Within rVV10, hexagonal TiClI3 (P63mc, No. 186) (at 6 GPa) (remark: without LO-TO splitting) is found to have an ω_max(Γ) of 453 cm^-1. Within r²SCAN, tetragonal GaAl2As3 (I-4m2, No. 119) ((110) plane strained biaxially by -2.4%) (remark: without LO-TO splitting) is found to have an ω_max(Γ) of 400 cm^-1. tetragonal K2MnCl4Br2 (I4/mmm, No. 139) ((001) plane strained biaxially by +2.4%) was studied in GGA-PBEsol (remark: without LO-TO splitting), where its ω_max(Γ) equals 342 cm^-1. hexagonal CdWN2 (P63mc, No. 186) (with the lattice vectors of ZnWN2) was studied in r²SCAN (remark: without LO-TO splitting), where its ω_max(Γ) equals 1003 cm^-1. monoclinic La2Y2PSbBi2 (P2/m, No. 10) ((100) plane strained biaxially by +2.4%) was studied in GGA-PBEsol (remark: without LO-TO splitting), where its ω_max(Γ) equals 212 cm^-1. Within SOGGA11, cubic TiCu2 (Fd-3m, No. 227) (remark: without LO-TO splitting) is found to have an ω_max(Γ) of 321 cm^-1. CaMgLaGa (F-43m) was studied in GGA-PBEsol (remark: without LO-TO splitting), where its ω_max(Γ) equals 213 cm^-1. WMoN2 (P3m1) was studied in GGA-PBEsol (remark: without LO-TO splitting), where its ω_max(Γ) equals 740 cm^-1. trigonal GaPSiTe (P3m1, No. 156) was studied in rev-vdW-DF2 (remark: without LO-TO splitting), where its ω_max(Γ) equals 427 cm^-1. Within Stillinger-Weber (force field), rhombohedral ordered Cd0.6Zn0.4Te (R3m, No. 160) (remark: without LO-TO splitting) is found to have an ω_max(Γ) of 266 cm^-1. rhombohedral InGeSb2 (R-3m, No. 166) (with the lattice vectors of InSnSb2) was studied in GGA-PBEsol (remark: without LO-TO splitting), where its ω_max(Γ) equals 117 cm^-1. Within r²SCAN, monoclinic HfZr2TiO8 (Pm, No. 6) ((001) plane strained biaxially by +1%) (remark: without LO-TO splitting) is found to have an ω_max(Γ) of 966 cm^-1. triclinic BaCu2SiS3Se (P1, No. 1) (with the lattice vectors of BaCu2GeS3Se) was studied in GGA-PBEsol (remark: without LO-TO splitting), where its ω_max(Γ) equals 493 cm^-1. Within PET-OMat-S (machine-learned potential), monoclinic HgZn2CdSSe3 (Cm, No. 8) ((001) plane strained biaxially by -0.75%) (remark: without LO-TO splitting) is found to have an ω_max(Γ) of 258 cm^-1. orthorhombic Eu2BiSb2 (Immm, No. 71) was studied in MACE-MPA-0 (machine-learned potential) (remark: without LO-TO splitting), where its ω_max(Γ) equals 120 cm^-1. Within GGA-PBEsol, orthorhombic Cd2SnZn2Te5 (Imm2, No. 44) (remark: without LO-TO splitting) is found to have an ω_max(Γ) of 173 cm^-1.